1. aluminum antimonide (No. 216), tensile axis ∥ [100], all other σij = 0: GGA-PBEsol (remark: not checked against measurements) critical engineering strain εc at peak tensile stress 27.5 %
2. Co(tmeda) adsorbed on Al/Co-terminated CoAl(110) precovered with 5.5 AlCl per nm², 0.91 nm² cell, tmeda: tetramethylethylenediamine: rev-vdW-DF2 (remark: an adsorbed state may be short-lived) net charge of the adsorbed species by Bader analysis -0.56 e, adsorption-induced work function shift Δφ -0.57 eV, highest harmonic wavenumber of the adsorbate 3070 cm^-1